Calculated properties

When cubic GeSi₇ (P4̄3m) is calculated with r2SCAN, the modulus of elasticity in shear is 67 GPa and the Young's modulus is 163 GPa.